First-principles data

dissociation of IrOCl3 into IrCl3 and O in the gas phase; B2GP-PLYP-D3(BJ)//ωB97X-D3(BJ) (remark: not checked against measurements); bond dissociation energy at 0 K 4.25 eV
interstitially incorporated O$_2$ molecule in amorphous indium-gallium oxide (In:Ga molar ratio of 2:1), void-adjacent site where it sits as triplet O$_2$ in charge state 0, neither O bonded to a metal; DD-PBE0 (remark: a learned potential made the glass; not checked against measurements, and a related check on crystals missed; one site in one model); transition level below conduction band (0/-2) 0.38 eV; transition level below conduction band (0/-1) 0.76 eV; transition level below conduction band (-1/-2) 0.01 eV
aqueous Si(OSiH$_3$)$_2$F-OSiH$_3$ + HF$_2$⁻ reaction (Si–O cleavage, SiO$_2$ cluster model), 3 additional H2O treated explicitly, etchant at 1 mol dm⁻³, associative route as a second alternative to the lowest found; LC-ωPBE-D3(BJ)/SMD//B3LYP-D4 (remark: this method missed its lab check); Gibbs energy barrier at 25 °C (largest rise from the reactants or any minimum reached first) 57.7 kJ/mol
isolated neutral Mg–P diatomic system, lowest electronic state identified; scalar-relativistic r2SCAN; highest occupied orbital energy (0.125 Å apart) -1.91 eV; highest occupied orbital energy (0.15 Å apart) -1.81 eV; highest occupied orbital energy (0.2 Å apart) -4.42 eV; highest occupied orbital energy (0.25 Å apart) -4.91 eV; highest occupied orbital energy (0.3 Å apart) -5.31 eV; highest occupied orbital energy (0.35 Å apart) -5.23 eV